Computed values

Calculations on interstitial nitrogen atom at a 90° Shockley partial dislocation in C in Fd-3m (Burgers vector 1/6⟨112⟩, line along ⟨110⟩, glide plane (111), core structure: glide set, with the double-period reconstruction, one defect per 10.1 Å of line) with r2SCAN (remark: not checked against measurements) yield a Fermi level above the bulk VBM at which the defect at the core changes between charge states +1 and 0 of 2.34 eV, a Fermi level above the bulk VBM at which the defect at the core changes between charge states 0 and -1 of 2.62 eV, a (+1/0) transition level above the bulk valence band maximum for the defect in bulk material of 0.21 eV and a (0/-1) transition level above the bulk valence band maximum for the defect in bulk material of 3.47 eV. Calculations on substitutional Si on the As site at the As core of the undissociated 60° dislocation in GaAs in F-43m (Burgers vector 1/2⟨110⟩, line along ⟨110⟩, glide plane (111), core structure: glide set, with a 5/7 ring and a single period, one defect per 16.0 Å of line) with r2SCAN (remark: not checked against measurements; includes the potential of a charged line, which depends on the cell) yield a Fermi level above the bulk VBM at which the defect at the core changes between charge states +1 and -1 of 0.69 eV. Calculations on Mn_Ge at the 30° Shockley partial in Ge in Fd-3m (Burgers vector 1/6⟨112⟩, line along ⟨110⟩, glide plane (111), core structure: glide set, with its core atoms paired along the line, one defect per 16.1 Å of line) with r2SCAN (remark: not checked against measurements) yield a (0/-1) transition level above the bulk valence band maximum for the defect in bulk material of 0.13 eV and a (-1/-2) transition level above the bulk valence band maximum for the defect in bulk material of 0.29 eV. Calculations on S on As's site at the As core of the 90° Shockley partial in AlAs in F-43m (Burgers vector 1/6⟨112⟩, line along ⟨110⟩, glide plane (111), core structure: glide set, with the double-period reconstruction, one defect per 16.1 Å of line) with HSE06 on r2SCAN geometries (remark: not checked against measurements; includes the potential of a charged line, which depends on the cell) yield a Fermi level above the bulk VBM at which the defect at the core changes between charge states -1 and -3 of 1.16 eV. With HSE06 on r2SCAN geometries, we obtain for interstitial Na at the Zn core of the 30° Shockley partial in ZnTe in F-43m (Burgers vector 1/6⟨112⟩, line along ⟨110⟩, glide plane (111), core structure: glide set, unreconstructed, one defect per 17.3 Å of line) (remark: not checked against measurements; includes the potential of a charged line, which depends on the cell) a Fermi level above the bulk VBM at which the defect at the core changes between charge states +1 and -1 of 1.01 eV. With HSE06 on r2SCAN geometries, we obtain for interstitial Cu at the P core of the Lomer edge dislocation in GaP in F-43m (Burgers vector 1/2⟨110⟩, line along ⟨110⟩, glide plane (001), core structure: 5/7 ring, one defect per 15.4 Å of line) (remark: not checked against measurements; includes the potential of a charged line, which depends on the cell; the crystal between the cell's cores is strongly sheared) a Fermi level above the bulk VBM at which the defect at the core changes between charge states +1 and -1 of 0.95 eV. With r2SCAN, we obtain for B substituting for Si at the Si core of a 90° Shockley partial in SiC in F-43m (Burgers vector 1/6⟨112⟩, line along ⟨110⟩, glide plane (111), core structure: glide set, with the double-period reconstruction, one defect per 12.3 Å of line) (remark: not checked against measurements) a Fermi level above the bulk VBM at which the defect at the core changes between charge states +1 and 0 of 1.40 eV, a Fermi level above the bulk VBM at which the defect at the core changes between charge states 0 and -1 of 1.47 eV, a (+1/0) transition level above the bulk valence band maximum for the defect in bulk material of 0.01 eV and a (0/-1) transition level above the bulk valence band maximum for the defect in bulk material of 0.13 eV. With r2SCAN, we obtain for O substituting for N at an a-type threading edge dislocation (TED) in GaN in P63mc (Burgers vector 1/3⟨11-20⟩, line along [0001], glide plane (1-100), core structure: 8 ring, one defect per 10.4 Å of line) (remark: not checked against measurements) a Fermi level above the bulk VBM at which the defect at the core changes between charge states +1 and -1 of 1.41 eV.